- GeBi3SbSe7 [P3m1]: r2SCAN+rVV10 volumetric mass density 6.930 g cm⁻³, avg. NN distance rNN 2.846 Å, cell parameter a 4.089 Å, c-axis length 22.73 Å, average distance from the Se site to the atoms in its nearest-neighbour shell 2.922 Å